DFT results

r2SCAN+rVV10 predicts that Cs₂Rb₄BiSb (P-6m2) has an E(VB) − E(VB−1) of 0.04 eV. r2SCAN predicts that Sr₂PtIn₂ (C2/m) has a stiffness matrix element C11 of 56.6 GPa, a stiffness matrix element C12 of 34.2 GPa, a stiffness matrix element C13 of 26.7 GPa, a stiffness matrix element C22 of 56.5 GPa, a stiffness matrix element C23 of 41.8 GPa and a stiffness matrix element C33 of 77.1 GPa. r2SCAN+rVV10 predicts that Rb₂Hg₂ThI₆ (C2/m) has an energy above the convex hull of 115 meV atom⁻¹, a cohesive energy Ec of 2.84 eV per atom, a theoretical density of 5.11 g cm⁻³ and a formation energy E_f calculated with spin–orbit coupling (SOC) of -1.156 eV per atom. r2SCAN predicts that KSc(SeO₃)₂ (P6₃mc) has a K-site Vzz of 0.82 ×10²¹ V/m², a K quadrupolar asymmetry parameter ηQ of 0.00, a K quadrupolar coupling magnitude of 1.19 MHz, a frequency of the uppermost K NQR line of 0.596 MHz, a Sc-site Vzz of 1.34 ×10²¹ V/m² and a Sc quadrupolar asymmetry parameter ηQ of 0.00. r2SCAN predicts that La5Ag2Sn (I4/mcm) has an occupation n_5d per La atom of 2.2, a La 5d-band center vs. EF (occupied states) of -1.34 eV, an occupation n_4f per La atom of 0.1, a La 4f-band center vs. EF (occupied states) of -1.09 eV, an occupation n_4d per Ag atom of 9.7 and an Ag 4d-band center vs. EF (occupied states) of -5.18 eV. r2SCAN gives Y3GaO (Pm-3m) a DOS at EF of 0.54 per eV per atom. r2SCAN+rVV10 gives Ba₅PbS₆ (C2/m) a conduction-band effective mass of 0.47 m_0. r2SCAN+SOC gives Y3Co2Pd (P4/mmm) an orbital moment per Co atom (M ∥ c) of 0.051 μ_B, an orbital moment per Pd atom (M ∥ c) of -0.003 μ_B, an orbital moment of Co for a-axis magnetisation of 0.054 μ_B and an orbital moment of Pd for a-axis magnetisation of 0.006 μ_B. r2SCAN gives SrFe3Si2 (P63/mmc) a modulus of rigidity of 60.0 GPa, a Young's modulus of 148 GPa, a Poisson ratio of 0.23, a theoretical density of 5.12 g cm⁻³, a B of 89.3 GPa and an AU of 0.23. r2SCAN gives RbBi₃O₄Br₂ (Amm2) a b-axis hole effective mass of 1.1 m_0, an effective hole mass along the crystallographic c axis of 3.0 m_0 and a hole effective mass along a of 11 m_0. HSE06 predicts that Cs₃SbO₃ (P2₁3) has a calculated minimum direct energy gap of 4.29 eV, a calculated Eg^SOC of 4.24 eV and a calculated minimum direct band gap with spin-orbit coupling of 4.26 eV. r2SCAN predicts that NiIr₃ (C2/m) has a Ni-site Vzz of -0.78 ×10²¹ V/m², a Ni quadrupolar asymmetry parameter ηQ of 0.70, a Ni quadrupolar coupling magnitude of 3.05 MHz and a frequency of the uppermost Ni NQR line of 1.64 MHz.